| Compound | Symmetry | Case | Theory | Volume change (at 15% tensile strain) [%] | Volume change (at 16% tensile strain) [%] | Volume change (at 17.5% tensile strain) [%] | Volume change (at 20% tensile strain) [%] |
|---|---|---|---|---|---|---|---|
| Ge | Fd-3m | under a constant hydrostatic tension of 2 GPa, in tension along [111], other stresses relaxed, stress and strain counted from the hydrostatic state | r2SCAN meta-GGA | 13.2 | 14.1 | 15.5 | 18.4 |